DFT results

C-doped m-ZrO2 (P21/c), 3.12 cat% C, stress-free, Zr31CO64 SQS supercell, one configuration | r2SCAN+rVV10 (remark: not checked against measurements) | ΔE relative to the polar Pca2_1 phase: -35.7 meV per formula unit
Ru (0001), bare, bis(ethylcyclopentadienyl)ruthenium adsorbed on a full inhibitor layer of methanethiol (bound by MeSH → CH3S* + ½ H2; 6.3 per nm²), less one molecule per cell,, in-plane cell area 1.57 nm² | optB88-vdW//r2SCAN+rVV10 (remark: not checked against measurements) | molecular adsorption energy, E(surface + molecule) − E(surface) − E(molecule): -0.93 eV